Sn₃ZnO₄ (space group I4mm), two-dimensional (2D) nanosheet, 2 ML
functional: PBE+D3(BJ)
energy of cleavage: 0.5 J m⁻²

SnPtSSe₃ (space group Pm), two-dimensional (2D) nanosheet, layer number N = 1
functional: vdW-DF-cx
energy of cleavage: 0.4 J m⁻²

BiSbSe₃ (space group R3m), two-dimensional (2D) nanosheet, 2 ML
functional: GGA-PBE
remark: doubtful: it includes the strain energy of another functional's geometry
energy of cleavage: -0.1 J m⁻²

Mg₂H₂O₃ (space group P3̄m1), two-dimensional (2D) nanosheet, layer number N = 1
functional: optB88-vdW
energy of cleavage: 0.5 J m⁻²

HfZr3S8 (space group P-3m1), sheet, 1 layer
functional: PET-OMat-S+D3(BJ) (machine-learned potential)
energy of cleavage: 0.4 J m⁻²

In8Te2Se5S (space group Pm), sheet, 2 layers
functional: MACE-MPA-0+D3(BJ) (machine-learned potential)
energy of cleavage: 0.3 J m⁻²

MoW2S6 (space group Cm), sheet, 1 layer
functional: r2SCAN+D3(BJ)
energy of cleavage: 0.5 J m⁻²

TlGaGe₂Te₂ (space group R3m), two-dimensional (2D) nanosheet, layer number N = 1
functional: PBE+D3(BJ)
energy of cleavage: 0.4 J m⁻²

PbSe (space group Cmcm), two-dimensional (2D) nanosheet, layer number N = 1
functional: rev-vdW-DF2
energy of cleavage: 0.4 J m⁻²

α-PtO2 (space group P-3m1), sheet, 1 layer
functional: SevenNet-0+D3(BJ) (machine-learned potential)
energy of cleavage: 0.4 J m⁻²

α-HfNBr, two-dimensional (2D) nanosheet, 2 ML
functional: r2SCAN+rVV10
energy of cleavage: 0.2 J m⁻²

HfZrS₄ (space group P2/m), two-dimensional (2D) nanosheet, layer number N = 1
functional: PBE+D3(BJ)
energy of cleavage: 0.4 J m⁻²